Calculated properties

Q: What does r2SCAN give for Mg2ZnIn8 (space group P4/mmm)?
A: The reflectance (450 nm) is 89 %, the reflectance (550 nm) is 88 %, the reflectance (633 nm) is 88 % and the reflectance (650 nm) is 88 %.

Q: What does r2SCAN give for Mg2RuSi2 (space group C2/m)?
A: The reflectance (450 nm) is 46 %, the reflectance (550 nm) is 45 %, the reflectance (633 nm) is 47 % and the reflectance (650 nm) is 47 %.

Task: estimate the r2SCAN result for CaZnSn (space group Pnma).
Answer: reflectance (450 nm) 58 %, reflectance (550 nm) 58 %, reflectance (633 nm) 53 % and reflectance (650 nm) 53 %

Q: What does r2SCAN+rVV10 give for BaBi3 (space group C2/m)?
A: The reflectance (450 nm) is 56 %, the reflectance (550 nm) is 55 %, the reflectance (633 nm) is 53 % and the reflectance (650 nm) is 53 %.